Crystal	System	Method	Remark	Core-level Al 2p3/2 binding-energy shift (relative to the substrate's own line) [eV]
bare α-Al2O3(0001)	surface Al atom (bonded to 5 O; 1.7 Å below the adsorbate-free surface's top heavy atom) beside the adsorbed product of the step WF5* → WF4* + F* (earlier: WF6 dissociates at its bond to F), coverage 0.73 per nm²	HSE06 ΔSCF on r2SCAN+rVV10 geometries	its lab check passed, but had no case like this; the product may have lower forms	0.91